With r2SCAN, we obtain for Al_Si at the Σ11 (113)[1-10] symmetric tilt grain boundary in CaF2-type NiSi2 (Si substitutional site, 3.1 Å off the boundary plane, 1 solute/0.72 nm²) (remark: not checked against measurements) a solute segregation energy, referenced to a substitutional site in bulk NiSi2 (negative values favour segregation) of 0.50 eV.